Computed values

r²SCAN gives Mg2V2O7 [P-1] a bulk elastic modulus of 88 GPa. r²SCAN gives Mn2Ru7 [No. 164] a largest local moment of 3.02 μ_B, a μ0M of 0.35 T, a magnitude of the spin polarization at the Fermi level of 20 % and an energy of the lowest non-ferromagnetic order relative to the ferromagnetic state of 12 meV per magnetic atom. PBEsol predicts that WCo(11-23) [No. 194] (no spin) has a γ_surf of 3.75 J m-2. r²SCAN predicts that the (103) surface of Sc2HfN3 [Immm] has a γ_surf of 1.53 J m-2. r2SCAN+U gives Li2VSiO5 [P4/nmm] a shear modulus of 68 GPa and an elastic modulus of 169 GPa. r2SCAN+rVV10 gives Tl2BeCl4 [No. 11] a shear modulus of 7 GPa and an elastic modulus of 20 GPa. r²SCAN predicts that Ti2SiN [No. 194] has an enthalpy of formation of -1.31 eV atom⁻¹. r2SCAN+U gives Ca2CrO4 [Pbca] an atomic volume of 11.8 Å³/atom. r2SCAN+rVV10 predicts that BaCu2GeTe4(131) [No. 40] has a γ_surf of 0.41 J m-2. optB86b-vdW gives InAsTe3 [No. 160] a total magnetic moment per atom of 0.00 μB/atom. r²SCAN predicts that InB3O6 [No. 186] has a r2SCAN-calculated ε_inf of 2.47. r2SCAN+rVV10 with the RPA's correction gives v(Ag) (q = 0) in ordered AgGaSe0.5S1.5 [No. 5] a RPA-corrected E_f(V_Ag) of 1.12 eV. r²SCAN predicts that NaGaSe2 [Pna21] has a shear modulus of 11 GPa and an elastic modulus of 28 GPa. HSE06 gives ordered LiMg0.5Zn0.5N [No. 160] an enthalpy of formation of -0.49 eV atom⁻¹. r²SCAN predicts that RuNbO4 [No. 12] (remark: the magnetic order is undecided) has a total magnetic moment per atom of 0.17 μB/atom. r²SCAN gives YMgCu4 [No. 216] a bulk elastic modulus of 103 GPa.